Simulation summary

Compound, Symmetry, Functional, Remark, Electron effective mass [m_e]
SrNiF4, "Cmcm, #63", SOGGA, doubtful, 1.53